MnAlSb2O6 (space group P1)
functional: r2SCAN+rVV10, from the elastic constants
longitudinal sound speed of a polycrystal: 4.13 km/s
shear sound speed of a polycrystal: 2.43 km/s
Debye temperature from the elastic constants: 278 K

TlCoMn3O8 (space group R-3m)
functional: r2SCAN+rVV10, from the elastic constants
longitudinal sound speed of a polycrystal: 4.63 km/s
shear sound speed of a polycrystal: 2.57 km/s
Debye temperature from the elastic constants: 265 K

Ta₂SrO₆ (space group P4/mmm, No. 123)
functional: r2SCAN, from the elastic constants
longitudinal sound speed of a polycrystal: 6.92 km/s
shear sound speed of a polycrystal: 3.71 km/s
Debye temperature from the elastic constants: 505 K

SnPbCs₂I₆ (space group Fm3̄m, No. 225)
functional: r2SCAN+rVV10, from the elastic constants
longitudinal sound speed of a polycrystal: 2.57 km/s
shear sound speed of a polycrystal: 1.40 km/s
Debye temperature from the elastic constants: 121 K

ZnAuLa (space group Pnma, No. 62)
functional: PBE, from the elastic constants
longitudinal sound speed of a polycrystal: 3.10 km/s
shear sound speed of a polycrystal: 1.48 km/s
Debye temperature from the elastic constants: 171 K

Al₃RuGd₂ (space group P6₃/mmc, No. 194)
functional: PBE, from the elastic constants
longitudinal sound speed of a polycrystal: 4.93 km/s
shear sound speed of a polycrystal: 2.87 km/s
Debye temperature from the elastic constants: 350 K

CsZn₂BO₃F₂ (space group R32, No. 155)
functional: r2SCAN+rVV10, from the elastic constants
longitudinal sound speed of a polycrystal: 3.57 km/s
shear sound speed of a polycrystal: 1.99 km/s
Debye temperature from the elastic constants: 210 K

RaSrAt4 (space group Pm)
functional: r2SCAN+rVV10, from the elastic constants
longitudinal sound speed of a polycrystal: 2.00 km/s
shear sound speed of a polycrystal: 1.03 km/s
Debye temperature from the elastic constants: 93 K

Rb2LiAlF6 (space group Fm-3m)
functional: r2SCAN, from the elastic constants
longitudinal sound speed of a polycrystal: 4.34 km/s
shear sound speed of a polycrystal: 2.12 km/s
Debye temperature from the elastic constants: 270 K

CdPoO₃ (space group Pna2₁, No. 33)
functional: PBEsol, from the elastic constants
longitudinal sound speed of a polycrystal: 3.98 km/s
shear sound speed of a polycrystal: 1.95 km/s
Debye temperature from the elastic constants: 266 K

CuTlS (space group P4/nmm, No. 129)
functional: r2SCAN, from the elastic constants
longitudinal sound speed of a polycrystal: 2.24 km/s
shear sound speed of a polycrystal: 1.15 km/s
Debye temperature from the elastic constants: 131 K

Ni₂SrGeP (space group P4/nmm, No. 129)
functional: PBEsol, from the elastic constants
longitudinal sound speed of a polycrystal: 4.86 km/s
shear sound speed of a polycrystal: 2.83 km/s
Debye temperature from the elastic constants: 363 K